Pt1 Rh1 Sc1 Sn1 (I-4m2, tetragonal), ε_biax = +1.5% in the (110) plane / vdW-DF-cx / density of states within about 0.2 eV of the Fermi energy 0.457 states/eV per atom / Fermi velocity averaged over the Fermi surface 2.708 10⁵ m/s
Al1 Ni3 U2 (P6_3/mmc, hexagonal) / PBEsol / density of states within about 0.4 eV of the Fermi energy 1.793 states/eV per atom / spin polarization near EF 17.99 % / G_VRH 56.68 GPa / VRH Young's modulus 151.4 GPa / elastic tensor component C11 212.6 GPa / elastic tensor component C12 108.5 GPa
La4Ta2O11 (P-1) / SevenNet-l3i5 (machine-learned potential) / mean atomic volume 14.8 Å³/atom
Ga1 S1 Se1 Tl1 (P6_3mc, hexagonal), +1.2% axial strain in the [11-20] direction / rev-vdW-DF2 / total energy per atom referenced to zero strain 0.612 meV per atom / axial stress under uniaxial loading (tensile positive) 0.666 GPa
MnNi10 (C2/m) / r2SCAN / magnetic moment per atom 0.94 Bohr magnetons per atom
Ru1 S4 Sr2 (I4/mmm, tetragonal), at a pressure of 2 GPa / r2SCAN / density of states within about 0.2 eV of the Fermi energy 0.622 states/eV per atom
S3 Se3 Sn2 Ti1 (R3, rhombohedral), +2% axial strain in the [11-20] direction / HSE06+D3 / calculated minimum direct band gap 1.283 eV / total energy per atom referenced to zero strain 2.729 meV per atom / axial stress under uniaxial loading (tensile positive) 1.879 GPa
As1 Cu1 Sr1 (P4/nmm, tetragonal) / SevenNet-0 (machine-learned potential) / elastic tensor component C44 24.33 GPa / Poisson's ratio from the Hill-averaged bulk and shear moduli 0.306 / vL (polycrystal) 3.705 km/s / aggregate shear-wave velocity VS 1.960 km/s / ΘD (elastic) 232.2 K